pyrite-type SiN₂, oxygen-for-nitrogen substitution (ON), reservoirs: phases into which the host would decompose by r2SCAN with HSE06 band edges => formation energy with Fermi level in mid gap 1.47 eV
Ag2InGaTe2Se2 [C2], (110) surface, ending in Ag over Te, from the bulk band edges by HSE => electron affinity 4.43 eV
Al₁₂Ru₄Ce₃ [P6₃/mmc], neutral ruthenium vacancy (VRu), under Ru-rich growth conditions, 2a site at x = 0, y = 0, z = 0 by r²SCAN => unrelaxed formation energy 3.10 eV, change of net moment 0.0 μB
Ga₃Ni₂Dy [P6/mmm], dilute Cu dopant by r²SCAN (remark: it replaces Ga) => heat of solution at saturation -0.18 eV, change of volume -2.9 Å³ per solute atom